formula	symmetry	functional	remark	result	lab value
Rb3W2Br9	R3m	r²SCAN	-	maximum local magnetic moment 1.30 μ_B; saturation magnetic polarisation J_s 0.00 T; energy of the lowest non-ferromagnetic order relative to the ferromagnetic state -141 meV per magnetic atom	-
Rb3MgPd2F9	P4/mmm	r²SCAN	-	maximum local magnetic moment 1.23 μ_B; saturation magnetic polarisation J_s 0.00 T; energy of the lowest non-ferromagnetic order relative to the ferromagnetic state -353 meV per magnetic atom	-
Pb2TiTcO6	Pc	r2SCAN+U	-	maximum local magnetic moment 1.48 μ_B; saturation magnetic polarisation J_s 0.00 T; energy of the lowest non-ferromagnetic order relative to the ferromagnetic state -269 meV per magnetic atom	-
Mn2Co3Sb2	R3m	GGA-PBE	-	maximum local magnetic moment 3.40 μ_B; saturation magnetic polarisation J_s 1.02 T; absolute spin polarisation at the Fermi level 100 %; energy of the lowest non-ferromagnetic order relative to the ferromagnetic state 84 meV per magnetic atom	Co1.5MnSb (alloy, L2_1/C1_b): saturation moment per atom 1.4 μB
sodium cuprate(III) (NaCuO2)	R-3m	r²SCAN	-	maximum local magnetic moment 1.00 μ_B; saturation magnetic polarisation J_s 0.00 T; energy of the lowest non-ferromagnetic order relative to the ferromagnetic state -2 meV per magnetic atom	-
BaFeO2	Cmcm	r2SCAN+U	-	maximum local magnetic moment 3.34 μ_B; saturation magnetic polarisation J_s 0.00 T; energy of the lowest non-ferromagnetic order relative to the ferromagnetic state -65 meV per magnetic atom	-
PaCo3B2	P6/mmm	r²SCAN	-	maximum local magnetic moment 0.45 μ_B; saturation magnetic polarisation J_s 0.13 T; absolute spin polarisation at the Fermi level 29 %; energy of the lowest non-ferromagnetic order relative to the ferromagnetic state 11.1 meV per magnetic atom	-
KMnO2	I-42d	r²SCAN	-	maximum local magnetic moment 2.95 μ_B; saturation magnetic polarisation J_s 0.00 T; energy of the lowest non-ferromagnetic order relative to the ferromagnetic state -80 meV per magnetic atom	-
LiCrVTe3	R-3	r2SCAN+rVV10	-	maximum local magnetic moment 3.58 μ_B; saturation magnetic polarisation J_s 0.51 T; absolute spin polarisation at the Fermi level 99 %; energy of the lowest non-ferromagnetic order relative to the ferromagnetic state 29 meV per magnetic atom	-
CaZrCoSi	P4/nmm	GGA-PBE	-	maximum local magnetic moment 0.19 μ_B; saturation magnetic polarisation J_s 0.07 T; absolute spin polarisation at the Fermi level 5 %; energy of the lowest non-ferromagnetic order relative to the ferromagnetic state 0.0 meV per magnetic atom	-
Cr3F7	P2/c	r2SCAN+U	-	maximum local magnetic moment 2.89 μ_B; saturation magnetic polarisation J_s 0.00 T; energy of the lowest non-ferromagnetic order relative to the ferromagnetic state -110.2 meV per magnetic atom	-
TlFeMo2O8	P-3m1	r2SCAN+U	the magnetic order is undecided	maximum local magnetic moment 4.05 μ_B; saturation magnetic polarisation J_s 0.00 T; energy of the lowest non-ferromagnetic order relative to the ferromagnetic state 0.0 meV per magnetic atom	-